the (110) GaIrTi₆ surface (space group Pm-3, no. 200) was studied in r²SCAN, where its electron work function equals 3.36 eV.
the (001) AlFe₂Nd surface (space group Pmma, no. 51) was studied in r²SCAN, where its electron work function equals 3.24 eV.
the (210) Th₃GeSi surface (space group Cmmm, no. 65) was studied in r²SCAN, where its electron work function equals 3.27 eV.
the (130) Ir₂Mn surface (space group Cmcm, no. 63) was studied in r²SCAN, where its electron work function equals 4.92 eV.
Within r²SCAN, the (001) surface of La3Ge2Si2 (space group C2/m) is found to have an electron work function of 2.31 eV.
Within r²SCAN, the (111) Ni₅TiSc₄ surface (space group P4/mmm, no. 123) (treated as non-magnetic) is found to have an electron work function of 3.51 eV.
Within r2SCAN+rVV10, the (0001) Nb₃CrS₆ surface (space group P6₃22, no. 182) is found to have an electron work function of 4.19 eV.
The (001) surface of HfVMo (space group Imma) was studied in r²SCAN, where its electron work function equals 3.74 eV.
the (31-1) Tc₂Th₂C₃ surface (space group C2/m, no. 12) was studied in r²SCAN, where its electron work function equals 2.95 eV.
the (110) CaGeN surface (space group P4/nmm, no. 129) was studied in r2SCAN+rVV10, where its electron work function equals 2.94 eV.
The (111) surface of Tb3Rh7Si4 (space group C2/m) was studied in r²SCAN, where its electron work function equals 3.75 eV.
The (010) surface of Th2Cu2Sn (space group Cmmm) was studied in r2SCAN+rVV10, where its electron work function equals 4.30 eV.
Within r²SCAN, the (31-1) surface of Y2Hf2N3 (space group C2/m) is found to have an electron work function of 3.03 eV.
Within r²SCAN, the (10-12) surface of Zr2Fe3Si (space group P63/mmc) is found to have an electron work function of 3.42 eV.
the (110) Pt₂BaAs₂ surface (space group I4/mmm, no. 139) was studied in r²SCAN, where its electron work function equals 3.44 eV.
Within r²SCAN, the (111) surface of Fe6GeB2 (space group C2/m) is found to have an electron work function of 4.50 eV.
the (013) MnZrSi surface (space group Pnma, no. 62) was studied in r²SCAN, where its electron work function equals 3.97 eV.
Within r²SCAN, the (110) fluorite-type NiSi₂ surface (treated as non-magnetic) is found to have an electron work function of 4.61 eV. In experiments on NiSi2 (Fm-3m), the work function is 5.03 eV.
Within r²SCAN, the (110) AuOsSc₂ surface (space group Fm-3m, no. 225) is found to have an electron work function of 3.97 eV.
Within r²SCAN, the (10-12) Al₂MnSi surface (space group P6₃/mmc, no. 194) is found to have an electron work function of 4.23 eV.
Within r²SCAN, the (015) Pt₂Ti surface (space group Immm, no. 71) is found to have an electron work function of 4.84 eV.
Within r²SCAN, the (010) SnCu₂Te₂S surface (space group Cmc2₁, no. 36) is found to have an electron work function of 4.93 eV.
The (131) surface of TiCoPt (space group Cmcm) was studied in r²SCAN, where its electron work function equals 4.56 eV.
Within r²SCAN, the (301) Au₈Sc surface (space group I4/mmm, no. 139) is found to have an electron work function of 4.84 eV.
Within r²SCAN, the (111) Co₂GeP surface (space group P2₁/c, no. 14) (treated as non-magnetic) is found to have an electron work function of 4.78 eV.
The (201) surface of CaNi4As3 (space group Pnma) (no spin) was studied in r²SCAN, where its electron work function equals 3.92 eV.
the (10-12) ZrHf₂B₆ surface (space group P6/mmm, no. 191) was studied in r²SCAN, where its electron work function equals 3.94 eV.
Within r²SCAN, the (100) Ta₃HfSi₂ surface (space group Fmm2, no. 42) is found to have an electron work function of 4.52 eV.
The (110) surface of Pd4Au4Cd (space group I4/mmm) was studied in r²SCAN, where its electron work function equals 5.09 eV.
Within r²SCAN, the (10-11) Ru₅WSi₄ surface (space group R-3m, no. 166) is found to have an electron work function of 4.69 eV.
the (0001) Ti₆GeN surface (space group R-3m, no. 166) was studied in r²SCAN, where its electron work function equals 4.29 eV.
the (10-10) Co₃Mn₄ surface (space group R-3, no. 148) was studied in r²SCAN, where its electron work function equals 4.21 eV.